Simulation summary

Calculations on triclinic Zn5Ga6O14 (space group P-1, triclinic) with DFT-r2SCAN yield a density ρ of 6.30 g/cm³, an E_compound − E_competing phases of 69 meV per atom and an atomisation energy per atom of 4.45 eV/atom.

With phonons at Γ and the response to a field (r²SCAN), we obtain for triclinic (Se4S2)(Se6)2 (space group P-1, triclinic) a static relative permittivity supplied to AMSET of 7.9 and an effective polar optical phonon energy of 17 meV.

Calculations on Li2ZnTe2 (space group Fdd2) (carriers: both) with HSE06 with spin-orbit coupling where it matters, at 300 K yield an electron density-of-states effective mass (HSE06) of 0.49 m_e and a HSE06 density-of-states hole mass mdh of 0.64 m_e.

With DFT-r2SCAN, we obtain for hexagonal Ni6GeSiB (space group P-6, hexagonal) a V/N of 10.3 Å3/atom.